Computed values

(100)-cut slab of B1-AlN (Fm-3m) with 8 cationic layers and vacuum on both sides, 2×2 lateral supercell (A = 32 Å²), top and bottom surfaces each carrying 3 H2O
functional: PBEsol on r2SCAN+rVV10 geometries
remark: not checked against measurements
E_parent − E_wurtzite, wurtzite being P63mc: 207.2 meV per cation